DFT results

Ir3ThB2 (space group P6/mmm), H_i center by DFT-r2SCAN → interstitial hydrogen binding energy -0.82 eV, effective volume of one added hydrogen atom 3.3 Å³, net cell magnetic moment change ΔM for one added H atom 0.00 μB
ThN2H2 (space group P21/m), (100) surface by r2SCAN+rVV10 → E_surf 0.6 J/m2